First-principles data

Cd3ZnS2Te2 (R3m, #160)
functional: HISS+SOC
volume: 28.1 A^3/atom

cristobalite-type germanium dioxide (P41212, #92), -1.6% uniaxial deformation along [110]
functional: MACE-MPA-0 (machine-learned potential)
E(ε) − E(0): 0.461 meV per atom
uniaxial stress (tension positive): -0.576 GPa